Simulation summary

| Compound | Symmetry | Case | Functional | Result |
|---|---|---|---|---|
| wurtzite cadmium selenide | - | under biaxial strain of -1% in the (10-10) plane | BEEF-vdW | E(ε) − E(0) 1.380 meV/atom; direction-averaged in-plane stress σ<sub>ip</sub> (positive for tension) -0.598 GPa |
| In<sub>3</sub>GaP<sub>3</sub>As | Amm2, orthorhombic | (001) in-plane biaxial strain of +3%, no out-of-plane cell relaxation | DFT (PBEsol) | E(ε) − E(0) 19.23 meV/atom; direction-averaged in-plane stress σ<sub>ip</sub> (positive for tension) 3.881 GPa |
| cadmium silicon phosphide chalcopyrite | - | +1.5% strain along the [100] axis, no transverse cell relaxation | DFT (PBEsol) | E(ε) − E(0) 1.793 meV/atom; σ<sub>uniaxial</sub> (tensile > 0) 1.820 GPa |
| Mg3ZnO4 | P4/mmm | -4.5% uniaxial strain along [100] | DFT (PBEsol) | E(ε) − E(0) 19.19 meV/atom; σ<sub>uniaxial</sub> (tensile > 0) -14.49 GPa |
| fluorite cadmium fluoride | - | -1.5% uniaxial strain parallel to [111] | rev-vdW-DF2 | E(ε) − E(0) 0.738 meV/atom; σ<sub>uniaxial</sub> (tensile > 0) -0.912 GPa |
| V<sub>2</sub>Pd<sub>8</sub>NiRu | C2/m, monoclinic | +2.4% strain along the [010] axis, no transverse cell relaxation | PET-OMat-S (machine-learned potential) | E(ε) − E(0) 6.926 meV/atom; σ<sub>uniaxial</sub> (tensile > 0) 6.138 GPa |
| NaLa<sub>2</sub>TaO<sub>6</sub> | P2<sub>1</sub>/c, monoclinic | shear strain of +1.5% between the [010] and [100] directions | BEEF-vdW | E(ε) − E(0) 0.518 meV/atom; shear stress σ<sub>s</sub> 0.759 GPa |
| NaLiCdO2 | C2/m | +1.5% biaxial strain in the (001) plane | r2SCAN meta-GGA | E(ε) − E(0) 2.274 meV/atom; direction-averaged in-plane stress σ<sub>ip</sub> (positive for tension) 1.869 GPa |
| ordered Ge<sub>0.25</sub>Si<sub>0.75</sub> | P3m1, trigonal | under biaxial strain of -2.4% in the (0001) plane | LAK | E(ε) − E(0) 18.52 meV/atom; direction-averaged in-plane stress σ<sub>ip</sub> (positive for tension) -6.055 GPa |
| cesium zirconium chloride (Cs<sub>2</sub>ZrCl<sub>6</sub>) | P-3m1, trigonal | +1.5% uniaxial strain parallel to [1-100] | PET-OMAD-S (machine-learned potential) | E(ε) − E(0) 0.494 meV/atom; σ<sub>uniaxial</sub> (tensile > 0) 0.346 GPa |
| CdZnSnSe<sub>4</sub> | I-4, tetragonal | under biaxial strain of +2% in the (001) plane | PET-MAD-S 1.6 (machine-learned potential) | E(ε) − E(0) 2.850 meV/atom; direction-averaged in-plane stress σ<sub>ip</sub> (positive for tension) 0.804 GPa |
| SnGeSi<sub>4</sub> | P3m1, trigonal | +1.6% uniaxial strain parallel to [0001] | GFN1-xTB (tight binding) | E(ε) − E(0) 2.347 meV/atom; σ<sub>uniaxial</sub> (tensile > 0) 1.876 GPa |
| CdHgZn<sub>2</sub>Se<sub>4</sub> | Cm, monoclinic | +1% uniaxial strain parallel to [100] | Stillinger-Weber (force field) | E(ε) − E(0) 0.599 meV/atom; σ<sub>uniaxial</sub> (tensile > 0) 0.766 GPa |
| L12 Ni3Ge | Pm-3m | -4.5% biaxial strain in the (111) plane, other dimensions held | CHGNet 0.3.0 (machine-learned potential) | E(ε) − E(0) 67.77 meV/atom; direction-averaged in-plane stress σ<sub>ip</sub> (positive for tension) -25.17 GPa |
| Mg<sub>2</sub>Pb<sub>2</sub>SnS<sub>5</sub> | R3m, rhombohedral | +1.2% uniaxial strain parallel to [0001] | vdW-DF-C09 | E(ε) − E(0) 0.740 meV/atom; σ<sub>uniaxial</sub> (tensile > 0) 0.863 GPa |
| Li2Ba2ZrS5 | C2/m | -1% biaxial strain in the (001) plane | DFT (PBEsol) | E(ε) − E(0) 1.479 meV/atom; direction-averaged in-plane stress σ<sub>ip</sub> (positive for tension) -1.067 GPa |
| MoSTe | R3m, rhombohedral | under biaxial strain of -1% in the (0001) plane | PET-OMAD-S+D3(BJ) (machine-learned potential) | E(ε) − E(0) 3.013 meV/atom; direction-averaged in-plane stress σ<sub>ip</sub> (positive for tension) -2.370 GPa |
| Cs<sub>2</sub>SrF<sub>4</sub> | I4/mmm, tetragonal | (001) in-plane biaxial strain of +1%, no out-of-plane cell relaxation | BLYP | E(ε) − E(0) 0.983 meV/atom; direction-averaged in-plane stress σ<sub>ip</sub> (positive for tension) 0.617 GPa |
| RbCsMgBrCl3 | I4mm | +3% biaxial strain in the (001) plane | WC | E(ε) − E(0) 7.638 meV/atom; direction-averaged in-plane stress σ<sub>ip</sub> (positive for tension) 1.222 GPa |
| aluminum nitride (AlN) | Fm-3m, cubic | under biaxial strain of -0.5% in the (001) plane | WC | E(ε) − E(0) 0.801 meV/atom; direction-averaged in-plane stress σ<sub>ip</sub> (positive for tension) -2.554 GPa |
| potassium thorium bromide K2ThBr6 | P-31m, no. 162 | uniaxial strain ε = -2% along [11-20] | PET-OMat-S+D3(BJ) (machine-learned potential) | E(ε) − E(0) 0.649 meV/atom; σ<sub>uniaxial</sub> (tensile > 0) -0.245 GPa |
| hexagonal close-packed zirconium | - | shear strain of +3% between the [11-20] and [0001] directions | PET-MAD-S 1.6 (machine-learned potential) | E(ε) − E(0) 1.673 meV/atom; shear stress σ<sub>s</sub> 0.712 GPa |
| 1T-hafnium diselenide | - | shear strain of +2.4% between the [1-100] and [11-20] directions | r2SCAN+D3(BJ) | E(ε) − E(0) 2.326 meV/atom; shear stress σ<sub>s</sub> 1.238 GPa |
| AgBS2 | I-42d | -3% biaxial strain in the (001) plane | r2SCAN meta-GGA | E(ε) − E(0) 10.76 meV/atom; direction-averaged in-plane stress σ<sub>ip</sub> (positive for tension) -3.626 GPa |